α-quartz SiO₂ (P3₂21), H–F complex (Hᵢ–F_O), q = 0 | r²SCAN (remark: such values missed their lab check; the frozen core may make Si's shifts 10 to 20% too large) | Si 2p binding energy shift relative to defect-free bulk in the initial-state approximation (single atom 4.9 Å from the defect centre) -0.15 eV
Si, O–F complex (Oᵢ–Fᵢ), q = -1 | r²SCAN (remark: such values missed their lab check; one k-point can split like atoms by about 0.3 eV; the frozen core may make Si's shifts 10 to 20% too large) | Si 2p binding energy shift relative to defect-free bulk in the initial-state approximation (single atom 1.3 Å from the defect centre) 0.10 eV | Si 2p binding energy shift relative to defect-free bulk in the initial-state approximation (single atom 1.9 Å from the defect centre) -0.17 eV | Si 2p binding energy shift relative to defect-free bulk in the initial-state approximation (single atom 2.7 Å from the defect centre) -0.34 eV | initial-state Si 2p core-level shift (CLS) in binding energy vs. pristine bulk, mean over 2 atoms 2.9 Å from the defect centre -0.66 eV | Si 2p binding energy shift relative to defect-free bulk in the initial-state approximation (single atom 3.3 Å from the defect centre) -0.77 eV | initial-state Si 2p core-level shift (CLS) in binding energy vs. pristine bulk, mean over 2 atoms 3.5 Å from the defect centre -0.47 eV
zinc-blende SiGe, O–F complex (Oᵢ–Fᵢ), ordered alloy, charge state -1 | r²SCAN (remark: such values missed their lab check; one k-point can split like atoms by about 0.3 eV; the frozen core may make Si's shifts 10 to 20% too large) | Si 2p binding energy shift relative to defect-free bulk in the initial-state approximation (single atom 4.8 Å from the defect centre) -0.29 eV | Si 2p binding energy shift relative to defect-free bulk in the initial-state approximation (single atom 5.2 Å from the defect centre) -0.45 eV
4H-SiC (P6₃mc), vacancy–F complex (VC–FC), 4H host, defect of charge -1 at the C site having 4 Si atoms 1.89 Å away | r²SCAN (remark: such values missed their lab check; the frozen core may make Si's shifts 10 to 20% too large) | initial-state Si 2p BE shift vs. pristine bulk (one atom at 3.3 Å from the defect center, lower-valued of 2 distinct environments there) -0.75 eV | initial-state Si 2p core-level binding energy shift relative to the pristine crystal for an atom 3.3 Å from the defect center (higher value of 2 inequivalent site types at that distance) 0.21 eV | Si 2p binding energy shift relative to defect-free bulk in the initial-state approximation (single atom 3.5 Å from the defect centre) -0.19 eV | Si 2p binding energy shift relative to defect-free bulk in the initial-state approximation (single atom 3.7 Å from the defect centre) -0.59 eV